Simulation summary

(100)-oriented silicon with 13.5 × 10¹⁴ fluorine atoms/cm² added to its bare p(2×2) asymmetric-dimer surface, one impact of a neutral 5 eV Cl atom, incident along the normal, aimed at a point 0.1 Å from the highest Si atom, on a line that passes 1.30 Å from F 0.8 Å above the top and 1.50 Å from F 0.6 Å above the top, slab at 0 K, at the moment of the greatest force on the projectile
functional: PBEsol on r²SCAN geometries
remark: not checked against measurements; one trajectory, not a mean
potential energy V (zero for the slab at rest with the projectile far away): 1.03 eV

initially bare TiN(100), after adding 8.4 Cl per nm², one impact of a neutral 50 eV Ar atom, incident along the normal, aimed at a point 0.1 Å from the highest atom, which is Cl, on a line that passes 0.10 Å from Cl 2.2 Å above the top and 0.10 Å from Ti at the top, slab at 0 K, at the moment of the greatest force on the projectile
functional: PBEsol on r²SCAN geometries
remark: not checked against measurements; one trajectory, not a mean
potential energy V (zero for the slab at rest with the projectile far away): 24.34 eV

fluorinated (-111)-oriented surface of monoclinic-phase HfO2 with fluorine at 18.3 atoms per square nanometre, one impact of a neutral 50 eV Ar atom, incident at 75° from the normal, on a line that passes 1.62 Å from F 0.6 Å above the top and 1.93 Å from F 1.8 Å above the top, slab at 0 K, at the moment of the greatest force on the projectile
functional: DFT-r2SCAN
remark: not checked against measurements; one trajectory, not a mean
potential energy V (zero for the slab at rest with the projectile far away): 8.03 eV